Computed values

Compound	Case	Functional	Remark	Result
gaseous SbO2	name: antimony dioxide	B2GP-PLYP-D3(BJ)//ωB97X-D3(BJ)	not checked against measurements	vertical ionisation energy (VIE) 10.56 eV; EA_v 3.43 eV; electron affinity E(optimized neutral) − E(optimized anion) 3.64 eV; VDE of the anion 3.63 eV
gas-phase dissociative ionization e⁻ + Te(SiMe3)Cl → TeCl⁺ + SiMe3 + 2 e⁻	-	B2GP-PLYP-D3(BJ)//ωB97X-D3(BJ)	not checked against measurements	Eth (thermochemical, 0 K) 11.70 eV
Zn solute atom in the [001]-tilt Σ5 (310) symmetric grain boundary of bcc Mo	1 solute atom per 0.78 nm²	RPBE	the same calculation in r2SCAN missed its lab check	segregation energy at the most stable site, relative to a substitutional site in bulk Mo (negative = favorable segregation) -0.30 eV
amorphous Si3N4 surface with 4.3 NH2 nm⁻² and 4.3 NH nm⁻²	reaction N-H* + MoCl5 → N-MoCl4* + HCl at a full inhibitor layer of 1,2,4-triazole (bound by triazole + NH2* → C2H2N3* + NH3; 3.4 per nm²), surface cell area 1.16 nm²	optB88-vdW//r2SCAN+rVV10	not checked against measurements; its edge-sharing tetrahedra may be unusually reactive; one patch of a glass that a learned potential made; the slab has a lower form	TS energy relative to separated reactants 1.35 eV; activation barrier relative to the adsorbed state 2.92 eV; shift of the transition-state energy by the inhibitor, inhibited less uninhibited surface, each at its best site 2.37 eV; ΔE_rxn (separated reactants → adsorbed products) 0.34 eV; ΔE, separated reactants → separated products 0.02 eV
an isolated pair of neutral Ar and Au atoms	lowest electronic state found, relative to the separate atoms	scalar-relativistic LDA	not checked against measurements	pair interaction energy at an interatomic distance of 1.3 Å 39.90 eV; pair interaction energy at an interatomic distance of 1.4 Å 25.81 eV; pair interaction energy at an interatomic distance of 1.5 Å 16.55 eV; pair interaction energy at an interatomic distance of 1.6 Å 10.49 eV; pair interaction energy at an interatomic distance of 1.8 Å 4.037 eV; pair interaction energy at an interatomic distance of 2 Å 1.421 eV
intermediate in the gas-phase ligand-exchange reaction MoOF4 + AlI3 → MoOF3I + AlFI2	singlet, both breaking and forming bonds present, off the reaction path	PW6B95-D3(BJ)//ωB97X-D3(BJ)	not checked against measurements	relative enthalpy at 298 K (vs. separated reactants) -86.1 kJ/mol
reaction of the HF2⁻ anion with Si(OSiH3)F2–OSiH3 (model compound for SiO2) that cleaves the Si–O linkage in water	associative attack at 1 molar etchant, with 3 more water molecules included explicitly	r2SCAN-D4/SMD//B3LYP-D4	this method missed its lab check	Gibbs free energy of the product complex relative to the separated reactants at 25 °C -17.7 kJ/mol
clean Si(001)-2×1, strained by +1.5% in its plane	reaction As (second layer) + Si (top layer) → As (top layer) + Si (second layer) (direct exchange between the top two layers; the two bonded atoms swap places directly, with no adatom or vacancy to help), 2.44 nm² cell	transition-state theory on RPBE//r2SCAN+rVV10	not checked against measurements; a bare dimer is flat rather than buckled in some state; its electronic state is in doubt; on this stretched face a flat dimer may be lower	log₁₀ of the first-order rate constant for barrier crossing at 400 °C, in s⁻¹ 3.9; log₁₀ of the first-order rate constant for barrier crossing at 600 °C, in s⁻¹ 5.9; log₁₀ of the first-order rate constant for barrier crossing at 800 °C, in s⁻¹ 7.2; log₁₀ of the first-order rate constant for barrier crossing at 1000 °C, in s⁻¹ 8.0